At the DFT-PBE level, In2AlAs3 [P3m1] shows a heat of formation of -0.30 eV atom⁻¹.
At the DFT-PBEsol level, the neutral Va_{Ge} defect (site 6 of 7) in monoclinic Ge7Si3 [Cm, #8] (simulation box of 30 atoms) shows a computed energy gap between occupied and unoccupied states of 0.000 eV.
At the DFT-PBEsol level, the neutral Va_{Zn} defect in tetragonal Ni2Zn2SbAs [P4mm, #99] (24 atoms per supercell, pure elements as reference) (remark: doubtful) shows a defect formation energy of 0.94 eV.
According to PBE+D3(BJ), the Te_{I} defect (site 1 of 2) in beta-BiI [C2/m, #12] (1 of 12 replaced) (remark: doubtful) has an energy of substitution of 1.14 eV.
According to DFT-PBEsol, monoclinic Y2Al3InN6 [C2/m, #12] has a heat of formation of -1.12 eV atom⁻¹.
According to DFT-PBE, the neutral Va_{P} defect (site 2 of 3) in trigonal Ga2NP [P3m1, #156] (36 atoms per supercell, pure elements as reference) has a defect formation energy of 1.53 eV.
At the WC level, L12 Ag3Au [Pm-3m] shows a cell volume per atom of 16.9 A^3/atom.
At the DFT (r2SCAN) level, an atomically thin sheet of PbPTe3 shows a unit cell dimension a of 7.465 Å and a separation of the outermost nuclei along the surface normal of 3.749 Å.
According to PET-OMat-S (machine-learned potential), rhombohedral CdSnSb2 [R3m, #160] (remark: without LO-TO splitting) has a highest-frequency Γ mode without LO–TO splitting of 173 cm⁻¹.
At the HSE03 level, monoclinic Ba4FeNiO8 [Pc, #7] shows a maximum site-projected spin moment of 2.943 Bohr magnetons.
According to SCAN, the neutral Va_{Mo} defect (12-fold site) in tetragonal Mo5As4 [I4/m, #87] (27-atom cell, Mo-rich growth conditions) (remark: doubtful: it includes the strain energy of another functional's geometry) has a defect formation energy of 2.46 eV.
At the SevenNet-l3i5 (machine-learned potential) level, the Ta_{Nb} defect in trigonal NbSiC2 [P3m1, #156] (1 of 9 replaced) shows an energy of substitution of -0.25 eV.
According to DFT-PBEsol, triclinic Zn6As2PBr3 [P1, #1] has a density of 5.145 g cm⁻³, an average nearest-neighbor distance of 2.377 Å, a unit cell dimension a of 4.049 Å, a unit cell dimension b of 6.965 Å, a c of 9.303 Å and an As–neighbour distance averaged over the 4 closest atoms of 2.425 Å.
At the hybrid DFT (HSE06) level, a neutral Li vacancy in LiInTe2 [P3m1] (36-atom cell) shows a net spin magnetisation per cell of 1.001 Bohr magnetons and a maximum site-projected spin moment of 0.156 Bohr magnetons.
According to MACE-MPA-0 (machine-learned potential), the In_{Re} defect in rhombohedral PbRe2O6 [R-3m, #166] (1 of 6 replaced) has an energy of substitution of 0.02 eV.
According to optB86b-vdW, the (110) surface of TaNbRu2 [P4/mmm] (8.7 Å film) (remark: doubtful: it includes the strain energy of another functional's geometry) has a surface formation energy of 2.72 J/m².
According to DFT-PBE, the neutral Ti_{Sr} defect (site 1 of 2) in trigonal BaSr2Ti2SnO9 [P3m1, #156] (simulation box of 30 atoms) (remark: doubtful: the moment doesn't fit the electron count, so bands are partly filled on this k-mesh) has a net spin magnetisation per cell of 1.5 Bohr magnetons and a maximum site-projected spin moment of 0.728 Bohr magnetons.
According to DFT-PBE, an atomically thin sheet of Sn4TeS5Se2 (remark: doubtful: it includes the strain energy of another functional's geometry) has a mixing energy relative to isostructural Sn2S3Se and Sn2Te3Se sheets of 12.38 meV per atom.
At the MACE-MPA-0 (machine-learned potential) level, a (11-20)-oriented CuPt-ordered InGaAs2 surface (film thickness 4.2 Å) shows a surface formation energy of 0.42 J/m².
According to DFT-PBEsol, Zn2AsBr [P2] has a unit cell dimension a of 7.013 Å, a unit cell dimension b of 4.101 Å, a c of 9.368 Å, a density of 5.280 g cm⁻³, an average nearest-neighbor distance of 2.405 Å and an angle β between the conventional lattice vectors a and c of 90.00 deg.
At the PBE+D4 level, a (110)-oriented tetragonal NaC surface [I4_1/acd, #142] (film thickness 4.8 Å) shows an ionisation energy of 4.71 eV.
At the DFT-PBE level, a (110)-oriented orthorhombic FeCoNi2 surface [Pmmm, #47] (film thickness 8.0 Å) (remark: doubtful: it includes the strain energy of another functional's geometry) shows a surface formation energy of 1.80 J/m².
According to rSCAN, hexagonal Cs3OI [P6_3/mmc, #194] has an average electron effective mass of 0.35 m_0.
According to DFT-PBEsol, orthorhombic Ga2PAs [Pmc2_1, #26] has a density of 4.779 g cm⁻³, an average nearest-neighbor distance of 2.377 Å, a unit cell dimension a of 3.910 Å, a unit cell dimension b of 6.771 Å, a c of 6.442 Å and a Ga–neighbour distance averaged over the 4 closest atoms of 2.402 Å.